Computed values

Q: What does RPBE on rescaled r2SCAN geometries give for (111) cleavage through a layer of substitutional Pd on Al sites in aluminum (space group No. 225) (Pd coverage 3.63 atoms nm⁻² or 1 per 4 primitive 1×1 cells, no net cell charge, cleavage through a 2.30 Å interlayer gap) (remark: not checked against measurements)?
A: The change in unrelaxed cleavage energy per Pd atom with respect to the pristine crystal is 0.02 eV, the maximum traction under rigid separation (estimated at the r2SCAN peak-traction opening) is 11.3 GPa and the relative change in maximum cleavage stress with respect to the pristine crystal, estimated at the separation where the r²SCAN traction peaks is 4.4 %.

Q: What does DFT (PBEsol) give for (110) cleavage through a layer of substitutional Pd on Fe sites in iron (space group No. 229) (Pd coverage 4.55 atoms nm⁻² or 1 per 4 primitive 1×1 cells, no net cell charge, cleavage through a 1.97 Å interlayer gap) (remark: not checked against measurements)?
A: The change in unrelaxed cleavage energy per Pd atom with respect to the pristine crystal is -1.04 eV, the critical cleavage stress σc for rigid separation is 35.2 GPa and the relative change in maximum cleavage stress compared with the pristine crystal is -12.9 %.